Simulation summary

Crystal, Space group, Case, expt., Method, Result
hcp titanium, -, -, "density = 4.51 g/cm³ (α, hcp, 293 K), a = 2.95, c = 4.65 Å (α (hcp))", DFT-PBEsol, density 4.740 g/cm3; mean NN distance 2.845 Å; lattice parameter a 2.901 Å; c-axis lattice parameter 4.600 Å; mean distance d_avg of the 12 nearest atoms from the Ti site 2.873 Å
Mo4S3Se3Te2, P3m1, "+2.4% biaxial strain in the (0001) plane, other dimensions held", -, PBE+D3(BJ), mean NN distance 2.527 Å; min. S–1NN distance 2.443 Å; longest S–neighbour distance in the first coordination sphere 2.454 Å